When rhombohedral RbK2CeI6 (rubidium potassium cerium iodide) [R3] is calculated with r2SCAN+U, the ΔE_f is -1.72 eV per atom.
When orthorhombic Y3Ti4O12 (yttrium titanium oxide) [Pnma] is calculated with r2SCAN+U, the ΔE_f is -3.61 eV per atom.